Computed values

[AM05] alpha-zirconium monosilicide (remark: doubtful: it includes the strain energy of another functional's geometry): E_f = -1.05 eV atom⁻¹; vs expt.: formation enthalpy -37 kcal/mol (FeB type, 298 K)
[DFT (r2SCAN)] Zr3MoRu2 [P4/mmm] (remark: without LO-TO splitting): ω_max(Γ) = 265 cm⁻¹
[DFT (PBEsol)] LaCoSi [I41md]: softest optical mode frequency at q = 0 (negative if unstable) = 42.60 cm⁻¹
[DFT (r2SCAN)] Y2Ir2Li [Immm]: V/N = 19.9 Å^3/atom